First-principles data

Within r2SCAN+rVV10, a neutral native tin interstitial in monoclinic Ni7Sn8 (P2/m) (Ni-rich environment, 30 atoms per supercell) is found to have a formation energy of 2.73 eV.